Simulation summary

- MgCdTe2 in P-4m2: DFT-PBEsol V/N 33.8 Å³ per atom